Simulation summary

Within r2SCAN meta-GGA, the (11-20) surface plane of VGe2 [P6222, hexagonal] (d_slab = 4.0 Å) is found to have a work function of 4.56 eV.
Within HSE06 hybrid DFT, the (100) surface plane of Rh3NiB2 [C2/m, monoclinic] (d_slab = 10.9 Å) is found to have a work function of 4.93 eV.
The (100) surface plane of Mg2Ag2In [P4/mbm, tetragonal] (d_slab = 11.3 Å) was studied in r²SCAN+SOC, where its work function equals 3.75 eV.
The (100) surface of Hf2Ni2Sn [P42/mnm] (7.0 Å film) was studied in HISS, where its work function equals 3.83 eV.
Within DFT (PBEsol), the (100) surface plane of Ru3Co3Ni2Al4 [P2/m, monoclinic] (d_slab = 12.1 Å) is found to have a work function of 4.82 eV.
Within DFT-LDA, the (001) surface of PdIn4 [P4/nbm] (5.8 Å film) (remark: doubtful: the k-mesh, or the interpolation on it, may be too coarse) is found to have a work function of 4.37 eV.
The (100) surface plane of Ta5Ru [C2/m, monoclinic] (d_slab = 4.8 Å) was studied in r2SCAN meta-GGA, where its work function equals 3.64 eV.
The (001) surface plane of CaIrIn4 [Pmma, orthorhombic] (d_slab = 7.4 Å) was studied in r2SCAN meta-GGA, where its work function equals 3.51 eV.
Within r²SCAN+SOC, the (110) surface plane of Y4Au3Zn [P4/mmm, tetragonal] (d_slab = 10.1 Å) is found to have a work function of 3.45 eV.
The (001) surface plane of Mg5Pt6In [Immm, orthorhombic] (d_slab = 12.5 Å) was studied in DFT (PBEsol), where its work function equals 4.22 eV.
The (10-10) surface plane of Mg3PtGa3Ge2 [P-62m, hexagonal] (d_slab = 17.5 Å) was studied in r2SCAN meta-GGA, where its work function equals 3.88 eV.
The (010) surface plane of Sr2Ag2In [C2/c, monoclinic] (d_slab = 12.2 Å) was studied in mBEEF, where its work function equals 3.01 eV.
A (110) film of Mg2AuAg (about 9 Å thick, with Pd for the outermost Ag) was studied in TM (remark: doubtful: the k-mesh, or the interpolation on it, may be too coarse), where its work function equals 4.07 eV.
Within r2SCAN meta-GGA, the (010) surface plane of Ti4Fe2As3 [Amm2, orthorhombic] (d_slab = 22.1 Å) (remark: doubtful) is found to have a work function of 3.82 eV.
Within DFT (PBEsol), a (11-20) film of Ti2InN (about 9 Å thick (on the ordered crystal's own axes), with Ga for the outermost In) is found to have a work function of 3.52 eV.
Within PBEsol+SOC, the (111) surface plane of Fe3Sn [Pm-3m, cubic] (d_slab = 4.3 Å) is found to have a work function of 4.59 eV.
The (10-10) surface plane of Ag2V3S6Se [P-62m, hexagonal] (d_slab = 14.1 Å) was studied in MS-PBEl, where its work function equals 4.64 eV.
Within SOGGA, the (101) surface plane of Ca3La4 [I4/mmm, tetragonal] (d_slab = 3.7 Å) (remark: doubtful: the cells may differ in a second way, such as a distortion that only some of them made, so their differences needn't come from the stated change) is found to have a work function of 2.86 eV.
A nanosheet of HfNbS2Te2 [P2/m, monoclinic] (2L) was studied in DFT-LDA, where its work function equals 4.99 eV.
The (100) surface plane of TaVSi [P4/nmm, tetragonal] (d_slab = 5.3 Å) was studied in MS0, where its work function equals 4.36 eV.
Within r2SCAN meta-GGA, the (11-20) surface of UCuGe [P-6m2] (4.1 Å film) (remark: doubtful) is found to have a work function of 3.91 eV.
The (110) surface of NaBa2RuO6 [Fm-3m] (11.6 Å film) was studied in DFT (PBEsol), where its work function equals 4.43 eV.
A (100) film of YMnPdSi2 (about 8 Å thick, with Re for the outermost Mn) was studied in r2SCAN meta-GGA (remark: doubtful), where its work function equals 4.42 eV.
Within r2SCAN meta-GGA, the (001) surface plane of Au3Ga2Al [Pmmn, orthorhombic] (d_slab = 10.5 Å) is found to have a work function of 4.13 eV.
Within vdW-DF-cx, a nanosheet of Hf2ZrTaSe8 [Pm, monoclinic] (2L) is found to have a work function of 5.12 eV.
Within HSE06 hybrid DFT, the (10-11) surface plane of Ir4Ni [R-3m, rhombohedral] (d_slab = 9.3 Å) is found to have a work function of 5.21 eV.
The (0001) surface plane of Rh2Cu2Zn3 [R-3m, rhombohedral] (d_slab = 6.0 Å) was studied in MS-PBEl, where its work function equals 4.42 eV.
Within r2SCAN meta-GGA, the (010) surface of La2AgF8 [C2/m] (11.3 Å film) is found to have a work function of 6.28 eV.
Within DFT-LDA, a sheet of ZrTi3Se8 [R-3m] (2 layers) is found to have a work function of 5.68 eV.
Within r2SCAN meta-GGA, the (100) surface plane of Pd7AlGe2 [I4/mmm, tetragonal] (d_slab = 4.0 Å) is found to have a work function of 4.61 eV.
Within DFT (PBEsol), the (100) surface of MgTi2Pt2 [P4/mbm] (11.3 Å film) is found to have a work function of 4.12 eV.
The (11-20) surface plane of BaMgAuZn [R3m, rhombohedral] (d_slab = 9.4 Å) was studied in DFT (PBEsol), where its work function equals 3.21 eV.